Computed values

Task: estimate the HSE result for a (11$\bar{2}$0) slab of Al$_{2}$PAs in No. 156 (9.9 Å film).
Answer: E$_{vac}$ − E$_{CBM}$ 3.66 eV

Task: estimate the PBE+D3(BJ) result for a sheet of HfSeTe in No. 156 (2 layers).
Answer: cleavage energy E$_{cl}$ 0.48 J m-2

Task: estimate the GGA-PBE result for the (110) surface of BaFe2S3 in Cmcm (13.6 Å film) (remark: doubtful).
Answer: near-Fermi-level density of states (DOS, window half-width ≈ 0.2 eV) 0.661 states/eV per atom

Task: estimate the r²SCAN result for neutral antisite Mo on the W sublattice (MoW) in WMoO$_{6}$ in No. 99 (32-atom cell).
Answer: mean radial displacement of the defect's first coordination shell (positive outward) -0.009 Å and maximum displacement of a host atom from its unrelaxed position 0.017 Å